Computed values

- W3Mn20C6 (R-3m): r2SCAN cell volume per atom 10.8 Å³/atom
- TaNb2W2 (Cmcm): PBEsol cell volume per atom 16.7 Å³/atom
- BaLa7Mg5Nb3O24 (P1): HSE06 cell volume per atom 12.7 Å³/atom
- HgIn2Te2 (P2_1/m): r2SCAN+rVV10 cell volume per atom 30.1 Å³/atom
- Li2SiTe3 (Cc): HSE06 cell volume per atom 29.6 Å³/atom
- Sc3Zr4N8 (C2/m): r2SCAN cell volume per atom 12.4 Å³/atom
- Zr6N (P-31m): r2SCAN cell volume per atom 20.7 Å³/atom
- Pb24Ti7SnO40 (P1): r2SCANh cell volume per atom 18.1 Å³/atom
- Mg2CdTeSe2 (Cmc2_1): r2SCAN+rVV10 cell volume per atom 28.9 Å³/atom
- Ca5P8 (C2/m): HSE06 cell volume per atom 22.5 Å³/atom
- Ta2GaB (P6_3/mmc), without spin polarization: r2SCAN cell volume per atom 14.8 Å³/atom
- Er3S4 (Cmmm): r2SCAN cell volume per atom 23.0 Å³/atom
- Rb2ZrTe3O12 (R-3m): r2SCAN cell volume per atom 15.2 Å³/atom
- ScZr2In (I4/mmm): r2SCAN cell volume per atom 22.5 Å³/atom
- Ge2Se3 (P2_1/c): r2SCAN+rVV10 cell volume per atom 27.7 Å³/atom
- MgZn3Te4 (I-42m): r2SCANh cell volume per atom 29.8 Å³/atom